Formula; System; Method; Remark; Quadrupole coupling C_Q of ¹⁷O [MHz]
a-InGaZnO₄ (cooling rate 270 K/ps); "O atom (bonded to 2 In and 2 Zn; 3.37 Å from the defect) at an O vacancy (charge +2; the missing O was bonded to 1 In, 1 Ga and 2 Zn; nearest metals Zn at 1.6 Å, In at 2.3 Å, Zn at 2.3 Å, Ga at 2.7 Å and In at 3.4 Å)"; HSE06 on r2SCAN geometries; "such values missed their lab check; a learned potential made the glass"; 1.87